First-principles data

With r²SCAN+U, we obtain for chromium titanium oxide (Cr2TiO5) (space group C2/c) a shear modulus of 112 GPa and a Young's modulus of 284 GPa.

With r2SCAN, we obtain for BiScO3 (bismuth scandate) (space group Pnma) a shear modulus of 76 GPa and a Young's modulus of 197 GPa.

Calculations on ThS2 (thorium disulfide) (space group P63/mmc) with r²SCAN+D4 yield a shear modulus of 14 GPa and a Young's modulus of 36 GPa.

With r²SCAN+rVV10, we obtain for BaHg intermetallic (space group Pm-3m) a shear modulus of 16 GPa and a Young's modulus of 41 GPa.

Calculations on Mn2SbTe (space group P-6m2) with r2SCAN yield a shear modulus of 21 GPa and a Young's modulus of 55 GPa.

With r²SCAN+rVV10, we obtain for bismuth indium telluride (BiInTe2) (space group R-3m) a shear modulus of 25 GPa and a Young's modulus of 61 GPa.

Calculations on zinc vanadium nitride (ZnV4N3) (space group P-6m2) with r2SCAN yield a shear modulus of 158 GPa and a Young's modulus of 387 GPa.

With r2SCAN, we obtain for calcium nickel oxide (CaNi2O4) (space group Pnma) a shear modulus of 65 GPa and a Young's modulus of 176 GPa.